First-principles data

NbTi3Si2Ge2 (space group #47) by AM05 -> density of electronic states g(E) within roughly 0.2 eV on either side of the Fermi level 0.627 states/eV per atom
CoCu (space group #156), biaxial ε_∥ = +1.5%, (0001) plane by optB88-vdW -> density of electronic states g(E) within roughly 0.2 eV on either side of the Fermi level 0.750 states/eV per atom, spin polarization around the Fermi energy -55.16 %, largest atomic spin magnetic moment 1.580 Bohr magnetons, strain energy per atom 4.925 meV/atom, average in-plane stress (σ_xx + σ_yy)/2 (tensile > 0) 4.929 GPa
HfTi3Si2Ge2 (space group Pm), at 1.5 GPa by LDA -> density of electronic states g(E) within roughly 0.2 eV on either side of the Fermi level 0.276 states/eV per atom
Fe2PtNi (space group #65), under uniaxial strain of -3% in the [001] direction by LDA -> density of electronic states g(E) within roughly 0.2 eV on either side of the Fermi level 0.720 states/eV per atom, ⟨v_F⟩ 3.820 10⁵ m/s, spin polarization around the Fermi energy -32.89 %, largest atomic spin magnetic moment 2.631 Bohr magnetons
Na5NiSO2 (space group #123) by PBEsol (remark: doubtful: the average over energy may be far from the value at the Fermi level itself, and can even change the other way) -> density of electronic states g(E) within roughly 0.2 eV on either side of the Fermi level 0.611 states/eV per atom
B1 ZrC, +4.5% [001] uniaxial strain, lateral dimensions fixed by RPBE -> density of electronic states g(E) within roughly 0.2 eV on either side of the Fermi level 0.157 states/eV per atom, ⟨v_F⟩ 5.526 10⁵ m/s, strain energy per atom 31.23 meV/atom, applied uniaxial stress (σ > 0 for tension) 15.65 GPa
Ta2CGe (space group #166), in the Ta2CSi lattice by PBEsol -> density of electronic states g(E) within roughly 0.2 eV on either side of the Fermi level 0.559 states/eV per atom, ⟨v_F⟩ 5.813 10⁵ m/s
MoCrC2 (space group #164) by PBEsol -> density of electronic states g(E) within roughly 0.2 eV on either side of the Fermi level 0.449 states/eV per atom, ⟨v_F⟩ 3.030 10⁵ m/s, ħω_p (directional average) 4.198 eV, bare in-plane plasma frequency ω_p,ab 4.164 eV, c-axis unscreened plasma energy 4.264 eV, direction-averaged ρλ 10.58 10⁻¹⁶ Ω m²